DFT results

We ran v2-sregTM on BeGeHgS4 (I-4) (on the lattice of BeHgGeSe4) and found that its calculated bandgap is 1.4 eV.
When CaNiRuSi2 (I-4m2) (on the lattice of CaPdRuSi2) is calculated with HSE06 (remark: without LO-TO splitting), the highest phonon wavenumber at q = 0 (without LO–TO splitting) is 367 cm-1.